Calculated properties

Formula & Symmetry & System & Functional & Average DOS within approximately ±0.2 eV of the Fermi level [states/eV per atom] \\
\hline
Ti$_{2}$ZrC$_{3}$(110) & I4/mmm & 8.9-Å-thick slab & DFT (LDA) & 0.187 \\
Sc3Pt2Ga3 & P-62m & (10-10) surface, 18.3 Å film & HSE12 & 0.423 \\